First-principles data

According to r²SCAN+U, geikielite (MgTiO3) (R-3, No. 148) has a formation energy per atom of -3.25 eV/atom. Experimentally, it has a formation enthalpy of -1572.6 kJ/mol (298.15 K, solution calorimetry).
According to r2SCAN meta-GGA, Fe1 Mo1 Ta4 (P4/mmm, No. 123) has a mean atomic volume of 16.4 Å³ per atom.